DFT results

r²SCAN-L run on ordered Sr0.5Ca0.5O2 (space group No. 5) finished: hole mass (harmonic mean over directions) = 1.649 m_e
r²SCAN+rVV10 run on KRb3Cl4F4 (space group Amm2) finished: hole mass (harmonic mean over directions) = 3.253 m_e, energy of mixing from RbClF and KClF in the I4/mmm structure = 4.660 meV/atom
MS-B86bl run on YAlCO (space group No. 186) finished: hole mass (harmonic mean over directions) = 0.608 m_e
TASK run on SnTiF6 (space group No. 225) finished: hole mass (harmonic mean over directions) = 0.628 m_e
DFT (r2SCAN) run on BSiSbN4 (space group No. 146) finished: hole mass (harmonic mean over directions) = 1.547 m_e
DFT (r2SCAN) run on TiGeO4 (space group No. 119) finished: hole mass (harmonic mean over directions) = 1.936 m_e
DFT-LDA run on AuBS2 (space group I-42d) finished: hole mass (harmonic mean over directions) = 0.582 m_e
rVV10 run on Cs3K2AuSb2 (space group No. 166) finished: hole mass (harmonic mean over directions) = 0.935 m_e
HSE06+D3(BJ) run on Pt3S5O (space group No. 146) (remark: doubtful) finished: hole mass (harmonic mean over directions) = 0.599 m_e
DFT (PBEsol) run on Al2Ga2SnAs2Se (space group No. 5) (remark: doubtful) finished: hole mass (harmonic mean over directions) = 0.202 m_e
DFT (r2SCAN) run on BeCu2Br3Cl (space group No. 8) finished: hole mass (harmonic mean over directions) = 1.561 m_e, highest zone-centre vibration of the computed cell = 515.1 cm⁻¹, energy of mixing from BeCu2Cl4 and BeCu2Br4 in the I-42m structure = 2.621 meV/atom
DFT (PBEsol) run on Zn2HgSbI3 (space group No. 6) (remark: doubtful: the gap is so narrow that the bands may be inverted) finished: hole mass (harmonic mean over directions) = 0.109 m_e